Formula, Symmetry, System, Functional, Remark, Result
gaseous Os(OH), -, name: hydroxoosmium, binary-encounter-Bethe (BEB) theory on Hartree-Fock orbitals with an ωB97M-V threshold, not checked against measurements; its ionization threshold is unsure; Hartree-Fock's electronic state may differ from DFT's, Maxwellian EII rate coefficient at kT_e = 2 eV 4.1e-16 m³/s; Maxwellian EII rate coefficient at kT_e = 3 eV 2.6e-15 m³/s; Maxwellian EII rate coefficient at kT_e = 5 eV 1.4e-14 m³/s; Maxwellian EII rate coefficient at kT_e = 10 eV 6e-14 m³/s
the gas-phase oxidative addition Rh(MeCp) + NH3 → RhH(MeCp)(NH2), -, -, transition-state theory with Eckart tunneling on r²SCAN-D4//ωB97X-D3(BJ), "the same calculation in ωB97M-V missed its lab check on rates; needs a change of spin, so may be far slower; may be far slower at low pressure", common logarithm of the limiting high-pressure second-order rate constant in cm³/(molecule·s) at 100 °C via the triplet pathway -9.4; common logarithm of the limiting high-pressure second-order rate constant in cm³/(molecule·s) at 200 °C via the triplet pathway -9.9; common logarithm of the limiting high-pressure second-order rate constant in cm³/(molecule·s) at 300 °C via the triplet pathway -10.4; common logarithm of the limiting high-pressure second-order rate constant in cm³/(molecule·s) at 400 °C via the triplet pathway -10.7
two-atom system of uncharged Be and K in free space, -, "lowest electronic state found, spin-unrestricted", scalar-relativistic LDA, unlike r2SCAN's, number of excess majority-spin electrons at a distance of 1.5 Å 1; number of excess majority-spin electrons at a distance of 1.6 Å 1
Si(111) terminated with one Br per outermost Si atom, -, "etch step (*Si)2SiBr2 + HBr(g) → (*Si)SiBr3 + *SiH (HBr breaking the Si-Si back bond; once the site has reacted with 1 HBr), 1.15 nm² cell", rev-vdW-DF2//r²SCAN+rVV10, r2SCAN+rVV10 missed its lab check on barriers; a barrierless path may exist; a higher saddle may lie on the way; includes the strain of a crowded layer; other bonds change too; the saddle covers only a later part of the step; the saddle covers only part of the step, backward reaction barrier 1.54 eV
gas-phase reaction MoOBr4 → MoBr4 + O, -, -, a collision-limit estimate on ωB97M-V//PBE0-D3(BJ), "not checked against measurements; unsure, as CCSD(T) disagrees", "upper-bound log10 k(p→∞) at 200 °C, with k in s⁻¹ -28.4; upper-bound log10 k(p→∞) at 300 °C, with k in s⁻¹ -20.5; upper-bound log10 k(p→∞) at 400 °C, with k in s⁻¹ -15.0"
gas-phase dissociation SeCl(OiPr)⁺ → Se(OiPr) + Cl⁺, -, -, ωB97M-V//ωB97X-D3(BJ), not checked against measurements; the ion is at best metastable, 0 K dissociation energy 7.17 eV
third transition state in the aqueous cleavage of the Si-O bond of Si(OH)3-OSiH3 (a cluster model of SiO2) by HF with acetic acid, -, "3 further explicit waters, etchant at 1 mol/L, its parts already together, associative path; at this point: 2 H transfers", B3LYP-D4/C-PCM, -, length of the Si–O bond to the leaving group 1.825 Å; imaginary frequency magnitude 583 cm-1
reaction SiH2Cl2* → SiHCl2* + H* on Si-terminated ZrSi2(021) (axes c < a < b), -, -, rev-vdW-DF2, not checked against measurements, ΔE_rxn (species adsorbed separately) -1.22 eV
the reaction SiBr2CH3* → CH3* + SiBr2* on Si-terminated TiSi(210) (axes b < c < a), -, -, harmonic transition-state theory on RPBE//rev-vdW-DF2, -, "200 °C forward rate constant, log10(k/s⁻¹) -1.3; 300 °C forward rate constant, log10(k/s⁻¹) 1.1; 400 °C forward rate constant, log10(k/s⁻¹) 2.9; log10 k_b (s⁻¹ per site, unit coverages) at 300 °C 8.9"
lanthanum-doped wurtzite Al0.75Sc0.25N (16.7% of cation sites), -, "(0001) film at +1% biaxial strain, one quasi-random Al28Sc12La8N48 cell, single domain", r²SCAN+rVV10, this method missed its lab check, "d33,f (clamped film, out-of-plane) 11.23 pm/V"
hydroxylated α-Al2O3(0001) slab carrying 15.3 bridging OH groups per square nanometer of surface, -, "surface O atom (bonded to H and 2 Al, and to Al of the adsorbate; donating 2 H bonds to O; level with the adsorbate-free surface's top heavy atom) beside intact adsorbed AlCl, coverage 0.73 per nm²", r²SCAN on r²SCAN+rVV10 geometries, "partly dissociated, with a bond stretched by over 18%", "Bader effective charge of oxygen in the ground state -1.56 e; Bader charge on O in the core-hole state, including the charge of the hole -1.05 e"
perovskite GdScO3, -, "(001) film at +3% biaxial strain, space group Cc, pseudocubic axes a ≤ b", PBEsol on r²SCAN+rVV10 geometries, this method missed its lab check, "clamped-ion permittivity ε_∞,a 4.70; ε^∞_bb 4.70; optical permittivity ε_∞ along c 4.69"
gaseous Ni(NMe2)2, -, name: bis(dimethylamido)nickel, B2GP-PLYP-D3(BJ)//ωB97X-D3(BJ), not checked against measurements, first VDE of the corresponding monoanion 1.96 eV
alpha-quartz SiO2, "P3221, trigonal", "complex of a carbon atom occupying a silicon lattice site and a phosphorus atom occupying a silicon lattice site (CSi–PSi), charge 0, spin 1/2, about C1 symmetry, nucleus: O with 1 C at 1.35 Å and 1 Si at 1.61 Å, 1.35 Å from the atom with the most spin", r²SCAN on HSE06 geometries, this charge is never the stable one, C_Q(¹⁷O) -9.97 MHz; net spin within the atom's Voronoi cell 0.084 electrons
3-layer stack of InSe in AbbA CaaC AbbA stacking, -, "sites lettered from the bottom, anions in capitals", r²SCAN+rVV10, not checked against measurements, "layer-resolved CBM weight (layer 2, numbered bottom to top) 39 %; layer-resolved CBM weight (layer 3, numbered bottom to top) 31 %"
"amorphous mixed oxide of indium, gallium and zinc in the atomic proportions 1:1:2", -, "O atom (bonded to 3 In and 1 Zn; 2.87 Å from the defect) at an O vacancy holding two H (charge +2; as one H on metal and a hydroxyl; the missing O was bonded to 2 In and 2 Zn; nearest metals Zn at 1.8 Å, In at 2.1 Å, In at 2.4 Å, Zn at 3.0 Å and Ga at 3.4 Å)", DFT (r2SCAN), such values missed their lab check; a learned potential made the glass, ¹⁷O NMR quadrupolar coupling parameter C_Q 1.66 MHz; asymmetry η_Q of the quadrupole coupling tensor 0.76
Gd-doped monoclinic Hf0.5Zr0.5O2 (P21/c) with Gd on 12.5% of cation sites and charge-compensating vacancies on 3.12% of O sites, -, "clamped to the polar phase's (001) plane at +2% biaxial strain, in its own lowest orientation, one quasi-random Hf14Zr14Gd4O62 cell", r²SCAN+rVV10, -, effective coordination number around O 3.3; average bond distance of O to its bonded neighbors 2.142 Å
formation of In(OH)3(H2O) and ZnF(OH)(H2O)2 from HF and Zn(OH)(OIn(OH)2(H2O))(H2O)2 in aqueous solution, -, "undissociated molecules at 1 mol/L in pure water, no explicit solvent", r²SCAN-D4/SMD//B3LYP-D4, checked against only a few measurements; the continuum hydrates HF too weakly, free energy of reaction ΔG_r (T = 25 °C) 11.6 kJ/mol
two-atom system of uncharged Fe and Re in free space, -, "lowest electronic state found, head-on collision, by centre-of-mass energy", scalar-relativistic Hartree-Fock, not checked against measurements, distance of closest approach at 300 eV 0.849 Å; distance of closest approach at 1000 eV 0.641 Å; distance of closest approach at 3000 eV 0.4651 Å
"substrate-free HfO2 film with a thickness of 6 cation layers, cut parallel to the (001) plane of the polar Pca21 crystal", -, "polar axis c, 1×2 cell, with 2 × (OH⁻ added on the positive face and H⁺ added on the negative face), doped with 2 Sc for Hf and 1 O vacancy per 52 Å² cell, dopants in the outermost cation layer at the polarization's negative face", LDA on r²SCAN+rVV10 geometries, not checked against measurements, solution energy (taking up bixbyite Sc2O3 and giving off monoclinic HfO2) -0.375 eV per Sc
In-Ga-O in the amorphous phase (In:Ga at. ratio 1:2), -, "In atom (bonded to 5 O at 2.02 to 2.18 Å), defect-free, quenched sample 1", DFT (r2SCAN), "such values missed their lab check, which had only other elements; a learned potential made the glass", quadrupole coupling constant C_Q of ¹¹⁵In 172 MHz; asymmetry η_Q of the quadrupole coupling tensor 0.72
AlH3I* + TiI3* → TiHI3* + AlH2I* on Al3Ti(110) (Al termination), -, -, rev-vdW-DF2, this method missed its lab check, ΔE‡ from the separately adsorbed reactants 0.24 eV
two-atom system of uncharged Sc and Tc in free space, -, "lowest electronic state found, classical scattering by the repulsive part of the potential, by centre-of-mass energy", scalar-relativistic PBE0, not checked against measurements, σ_m at 100 eV 3.65 Å²; σ_m at 300 eV 2.37 Å²; σ_m at 1000 eV 1.32 Å²; σ_m at 3000 eV 0.660 Å²
dissociation of adsorbed Al(CH3)I2 into adsorbed Al(CH3)I and I on Cu(111), -, -, rev-vdW-DF2, this method puts whole depositions too far uphill; a bond is so stretched that an adsorbate may be little more than its pieces, ΔE_rxn (species adsorbed separately) 0.01 eV
the reaction TiH(N(CH3)2)2Cl* → Ti(N(CH3)2)2Cl* + H* on Al-terminated γ-TiAl(110), -, -, harmonic transition-state theory on r²SCAN+rVV10//rev-vdW-DF2, the same calculation in rev-vdW-DF2 missed its lab check on barriers; the slab's lower magnetic state isn't used, "200 °C forward rate constant, log10(k/s⁻¹) 10.4; 300 °C forward rate constant, log10(k/s⁻¹) 10.9; 400 °C forward rate constant, log10(k/s⁻¹) 11.2; log10 k_b (s⁻¹ per site, unit coverages) at 300 °C 9.5"
cubic perovskite SrTiO3, -, antimony atom occupying a titanium lattice site (SbTi), r²SCAN with HSE06 band edges, this method missed its lab check, most positive stable charge state 1 e; q_min (lowest stable charge state) 0.00 e
"rearranged form of fluorinated rutile TiO2(110), with terminal F and bridging F, after replacing 1.7 O per nm² by 2 F each", -, "reaction O(surface) + F2(g) → 2 F(surface) + 1/2 O2(g), 1.15 nm² cell", HSE06//r²SCAN+rVV10, "not checked against measurements; a rebuilt layer, which a real surface needn't reach; sensitive to the slab's thickness", mean energy change of the reaction on going from zero to this coverage -4.13 eV
"substrate-free Hf0.5Zr0.5O2 film with a thickness of 6 cation layers, cut parallel to the (100) plane of the polar Pca21 crystal", -, "polar axis c, Hf and Zr in alternate planes, at +3% biaxial strain, bare", r²SCAN on r²SCAN+rVV10 geometries, not checked against measurements; it may have no barrier to the lower form; only metastable, "surface formation energy (mean of both faces, relative to the equally strained crystal) 1.81 J m⁻²; relative energy (unstrained monoclinic P21/c bulk taken as zero) 634.9 meV per cation; E_vac at the face with positive polarisation charge referenced to E_vac at the face with negative polarisation charge 0.48 eV"
"amorphous mixed oxide of indium, gallium and zinc in the atomic proportions 1:1:4", -, "O atom (bonded to 1 In, 2 Ga and 1 Zn; 2.76 Å from the defect) at an O vacancy (charge 0; the missing O was bonded to 1 Ga and 3 Zn; nearest metals Zn at 1.5 Å, Ga at 1.6 Å, Zn at 2.2 Å, Zn at 2.6 Å and Zn at 2.8 Å)", LAK on r²SCAN geometries, such values missed their lab check; a learned potential made the glass; includes a lasting rearrangement of the glass, ¹⁷O NMR quadrupolar coupling parameter C_Q -0.95 MHz
"Pca2_1 HfO2:(La,Ce) with 12.5% La and 6.25% Ce on the cation sublattice and 3.12% charge-compensating V_O on the O sublattice", -, "stress-free, one quasi-random Hf26La4Ce2O62 cell, single domain, axis 1 the long one and 3 along the polarization as counted from fluorite", DFT (LDA), not checked against measurements; the polar phase is strongly distorted, piezoelectric coefficient e33 -0.69 C/m2; piezoelectric coefficient e31 -0.16 C/m2; piezoelectric coefficient e32 -0.58 C/m2; piezoelectric coefficient e15 0.31 C/m2; piezoelectric coefficient e24 0.57 C/m2
protolytic elimination of HF from TiF4 + CH3OH to form Ti(CH3O)F3 in the gas phase, -, -, PBE0-D3(BJ)//ωB97X-D3(BJ), the same calculation in ωB97M-V missed its lab check on transition metals' reaction enthalpies, enthalpy change of the reaction at 298 K 17.7 kJ/mol
AlF adsorbate on Ir(111), -, -, detailed balance with unit sticking on optB88-vdW//rev-vdW-DF2, the same calculation in rev-vdW-DF2 missed its lab check on binding energies, log₁₀ of the desorption rate coefficient in s⁻¹ at 200 °C -18.8; log₁₀ of the desorption rate coefficient in s⁻¹ at 300 °C -12.8; log₁₀ of the desorption rate coefficient in s⁻¹ at 400 °C -8.6